Calculated properties

formula	space group	functional	remark	net spin moment [Bohr magnetons per atom]
Tb2Mo4Al3C3 (terbium molybdenum aluminum carbide)	C2/m, monoclinic	r2SCAN meta-GGA	4f moments left out	0.00
Cs1 Na2 O4 P1	Cmcm, orthorhombic	r2SCAN meta-GGA	-	0.00
Pd2Ag3Au4	Cm	r²SCAN+rVV10	-	0.00
intermetallic YRuAl	Cmcm, orthorhombic	r2SCAN meta-GGA	-	0.00
Na3YBr6	P21/c	r²SCAN+rVV10	-	0.00
barium metatantalate	P4/mmm, tetragonal	r²SCAN+rVV10	-	0.00
LuRh2Sb (lutetium rhodium antimonide)	Fm-3m, cubic	r2SCAN meta-GGA	-	0.00
KZrRh5As2 (potassium zirconium rhodium arsenide)	P4/mmm, tetragonal	GGA-PBE	-	0.00